Calculated properties

Sc6PtTe2 (space group P-62m)
functional: r²SCAN
volume: 22.2 Å^3/atom

CrNi4 (space group I4/m), (100) surface, 8.3 Å film
functional: MEAM (force field)
surface energy σ: 2.16 J m-2

Ba3SnCl2 (barium tin chloride), (010)-oriented film, about 10 Å thick (on the ordered crystal's own axes), with Ca for the outermost Ba
functional: r²SCAN
electron affinity (EA): 2.78 eV

ZrCoSi (space group Pnma), (010) surface, 5.7 Å film
functional: SG4
density of electronic states g(E) within roughly 0.2 eV on either side of the Fermi level: 0.789 states/eV per atom

Ba2In2Bi2P (barium indium bismuth phosphide) (space group C2/m)
functional: PBEsol
density of electronic states g(E) within roughly 0.4 eV on either side of the Fermi level: 0.320 states/eV per atom

intermetallic Ca4In3 (space group R-3), neutral V_Ca center (next to 2 Ca and 6 In), 28-atom cell, In-rich
functional: BLYP
remark: doubtful: it includes the strain energy of another functional's geometry
E_f: -0.42 eV

Ti2BN (space group Cmcm)
functional: r2SCAN+rVV10
density of electronic states g(E) within roughly 0.4 eV on either side of the Fermi level: 0.369 states/eV per atom

Sr3CaO4 (strontium calcium oxide) (space group Pm-3m)
functional: HSE06
Poisson's ratio (Hill): 0.232
longitudinal acoustic velocity (polycrystalline average): 6.266 km/s
transverse acoustic velocity v_T in polycrystalline form: 3.703 km/s
θ_D from the mean sound velocity: 480.1 K

Ru4PdSi5 (space group P4/mmm), (101) surface, 11.4 Å film
functional: r²SCAN
surface energy σ: 2.20 J m-2

AgTl3Te2 (silver thallium telluride) (space group P21/c), (100) surface plane, 9.9 Å film
functional: PBEsol
IP: 4.51 eV

intermetallic TaPd(110) slab (space group P4/nmm), 7.0 Å film
functional: PBEsol
workfunction: 4.59 eV

PdAsO4 (space group I41md)
functional: LDA
computed E_gap: 0.00 eV